First-principles data

hydroxylated m-ZrO$_2$($\bar{1}$11) with 4.5 × 10¹⁴ bridging OH/cm², reaction C3H9OSi* + H2 → C3H10OSi + H* at a full inhibitor layer of (dimethylamino)trimethylsilane (bound by SiMe3(NMe2) + H* → SiC3H9* + C2H7N; 3.0 per nm²), 1.33 nm² supercell, gas pressure 10 Pa / transition-state theory on ωB97M-V//r2SCAN+rVV10 (remark: r2SCAN+rVV10 missed its lab check on layers' densities and losses) / Arrhenius activation energy for product desorption into the gas phase at 250 °C: 1.04 eV / log10 of the first-order rate constant for desorption of the gaseous product in s⁻¹ at 250 °C: 8.0
β-Si$_3$N$_4$(0001) with 6.0 OH/nm² and 6.0 NH/nm², reaction Mo(cht)(CO)3 → Mo(cht)(CO)2* + CO (Mo(cht)(CO)3 = tricarbonyl(cycloheptatriene)molybdenum), 1.50 nm² supercell, gas pressure 10 Pa / transition-state theory on optB88-vdW//r2SCAN+rVV10 (remark: not checked against measurements; the slab has a lower form) / Arrhenius activation energy for product desorption into the gas phase at 250 °C: 0.13 eV / log10 of the first-order rate constant for desorption of the gaseous product in s⁻¹ at 250 °C: 12.3
amorphous TiO2 with 4.1 OH per nm², reaction O-H* + Ru(EtCp)2 → O-Ru(EtCp)* + EtCpH (Ru(EtCp)2 = bis(ethylcyclopentadienyl)ruthenium) at a full inhibitor layer of ethanol (bound by EtOH + OH* → C2H5O* + H2O; 4.1 per nm²), less one molecule per cell,, 1.46 nm² cell, gas at 10 Pa / transition-state theory on HSE06-D3(BJ)//r2SCAN+rVV10 (remark: not checked against measurements; one patch of a glass that a learned potential made; the separated products may be too high; with estimated vibrations) / Arrhenius activation energy for product desorption into the gas phase at 250 °C: 1.27 eV / log10 of the first-order rate constant for desorption of the gaseous product in s⁻¹ at 250 °C: 6.1
amorphous Ta$_2$O$_5$ with 4.7×10¹⁴ OH/cm², reaction O-H* + HfCpCl3 → O-Hf(C5H5)Cl2* + HCl (HfCpCl3 = trichloro(cyclopentadienyl)hafnium), 1.27 nm² supercell, gas pressure 10 Pa / transition-state theory on rev-vdW-DF2//r2SCAN+rVV10 (remark: not checked against measurements; one patch of a glass that a learned potential made; other bonds change too; the slab has a lower form; with estimated vibrations) / Arrhenius activation energy for product desorption into the gas phase at 250 °C: 0.49 eV / log10 of the first-order rate constant for desorption of the gaseous product in s⁻¹ at 250 °C: 11.3